Computed values

a-InGaZnO (In:Ga:Zn = 4:1:1), O atom (bonded to 2 In and 1 Ga; 3.25 Å from the defect) at an O vacancy (charge +2; the missing O was bonded to 4 In; nearest metals In at 2.2 Å, In at 2.2 Å, In at 2.7 Å, In at 3.4 Å and In at 3.7 Å) by r2SCAN (remark: such values missed their lab check; a learned potential made the glass; includes a lasting rearrangement of the glass) -> ¹⁷O C_Q 4.67 MHz, asymmetry ηQ of the quadrupole coupling tensor 0.20